Computed values

Within DFT-r2SCAN, a Ga atom (bonded to 4 O; 2.59 Å from the defect) at interstitial H (charge -1; as a hydroxyl; nearest metals Zn at 2.2 Å, In at 2.6 Å, Ga at 2.6 Å, In at 2.7 Å and In at 2.8 Å) in a-InGaZnO4 model prepared by cooling at 3 K/ps (remark: such values missed their lab check; a learned potential made the glass; metals trap two of the electrons, and in HSE06 such forms are almost never as stable as charge +1; includes a lasting rearrangement of the glass) is found to have a ⁷¹Ga quadrupolar coupling constant C_Q of 13.3 MHz and an electric-field-gradient (EFG) asymmetry η of 0.83.